First-principles data

reaction Rh(C2H4)2(Cp)* → Rh(C2H4)2* + (Cp)* on Rh(111) precovered with 12.7 H per nm², simulation cell of 1.57 nm² in the surface plane by rev-vdW-DF2 (remark: DFT didn't follow the whole path; the saddle is mainly another motion than the bond's breaking) => TS Rh···C distance (bond cleavage) 2.28 Å, absolute value of the transition-state imaginary frequency, frozen slab 91 cm⁻¹, net Bader charge on the adsorbate in the activated complex 0.12 e, zero-point vibrational energy correction to the forward reaction barrier -0.08 eV